Simulation summary

compound & symmetry & system & method & remark & result \\
\hline
BaLi4As2 & R-3m & - & r2SCAN+rVV10 & - & hole mass (harmonic mean over directions) 0.426 m_e \\
Pb1 S2 Zn1 & I-42d & - & r2SCAN+rVV10 & - & hole mass (harmonic mean over directions) 0.856 m_e \\
Cu1 Ga1 O6 Ti2 & R3 & biaxially strained by -3.6% in the (10-10) plane, cell otherwise fixed & DFT (PBEsol) & doubtful & hole mass (harmonic mean over directions) 3.569 m_e \\
Ag2 Ba1 Se2 Si1 Te2 & Fmm2 & - & WC & doubtful: the gap is so narrow that the bands may be inverted & hole mass (harmonic mean over directions) 0.389 m_e \\
Cs2AgRhCl6 & Fm-3m & - & DFT (PBEsol) & - & hole mass (harmonic mean over directions) 2.811 m_e \\
1T-HfSe2 & P-3m1 & +3% uniaxial strain along [0001] & GLLB-SC & - & hole mass (harmonic mean over directions) 0.299 m_e \\
Cs1 Mg4 P2 Sb1 & P4/mmm & - & mBEEF & - & hole mass (harmonic mean over directions) 0.547 m_e \\
Ag1 F6 Rb2 Tl1 & C2/m & +2% uniaxial deformation along [100] & DFT (PBEsol) & doubtful & hole mass (harmonic mean over directions) 1.604 m_e \\
RbLiHfF6 & P312 & - & DFT (PBEsol) & doubtful & hole mass (harmonic mean over directions) 5.657 m_e \\
Al1 Rb1 S2 & Ama2 & - & TASK & doubtful & hole mass (harmonic mean over directions) 2.643 m_e \\
mercury dibromide & Cmc2$_1$ & - & r2SCAN+rVV10 & doubtful & hole mass (harmonic mean over directions) 1.316 m_e \\
arsenious sulfide & P-1 & (001)-plane biaxial strain: +2% & rev-vdW-DF2 & - & hole mass (harmonic mean over directions) 1.271 m_e; energy relative to the unstrained cell 2.790 meV/atom; mean in-plane stress, positive in tension 0.940 GPa \\
C16H10HgN4O2 & P-1 & - & rVV10 & - & hole mass (harmonic mean over directions) 1.665 m_e \\
Ag2 Mn1 S1 Se3 Si1 & Cm & - & DFT (PBEsol) & doubtful & hole mass (harmonic mean over directions) 0.802 m_e \\
Pb4 S3 Se1 & Amm2 & - & r2SCAN+rVV10 & doubtful & hole mass (harmonic mean over directions) 0.220 m_e \\
half-Heusler ZrPdPb & F-43m & - & r2SCAN meta-GGA & - & hole mass (harmonic mean over directions) 0.465 m_e; shear modulus (Hill average) 52.53 GPa; Young's modulus (Hill average) 137.4 GPa; elastic constant C11 178.5 GPa; elastic constant C12 89.17 GPa \\
GeH3Br & Cmc21 & - & PBEsol+D3(BJ) & - & hole mass (harmonic mean over directions) 0.856 m_e \\
BaZrPb2O6 & P4mm & - & r2SCAN meta-GGA & doubtful & hole mass (harmonic mean over directions) 0.702 m_e \\
GeBr3 & R-3 & on the lattice of GeI3 & DFT-LDA & doubtful & hole mass (harmonic mean over directions) 1.841 m_e \\
N8 Si3 Sn3 & C2 & +0.5% uniaxial deformation along [001] & r2SCAN meta-GGA & doubtful & hole mass (harmonic mean over directions) 1.534 m_e \\
C$_{14}$H$_{14}$I$_6$Sn & Cc & pressure: 3 GPa & DFT-LDA & doubtful: the gap is so narrow that the bands may be inverted & hole mass (harmonic mean over directions) 0.886 m_e \\
C$_2$H$_9$N$_{11}$O$_8$ & C2/c & - & r2SCAN+D3(BJ) & doubtful: two programs disagree under rVV10 & hole mass (harmonic mean over directions) 6.664 m_e \\
aluminium(II) oxide & Imm2 & (010)-plane biaxial strain: -2% & vdW-DF2 & - & hole mass (harmonic mean over directions) 1.557 m_e; energy relative to the unstrained cell 8.462 meV/atom; mean in-plane stress, positive in tension -4.422 GPa \\
SiO2 & P21 & +3% shear strain between [100] and [010] & MS0 & - & hole mass (harmonic mean over directions) 3.280 m_e; energy relative to the unstrained cell 1.241 meV/atom; shear stress 0.835 GPa \\